TaW3 intermetallic in Fm-3m by PET-MAD-S 1.6 (machine-learned potential) => elastic Debye temperature θD 314.5 K
Li2Zn2AsP in P-4m2 by DFT (PBE) => elastic Debye temperature θD 424.8 K
TiMo6 intermetallic in C2/m by DFT (PBEsol) => elastic Debye temperature θD 443.5 K
L12 Pt3Ag by PET-OMAD-S (machine-learned potential) => elastic Debye temperature θD 250.8 K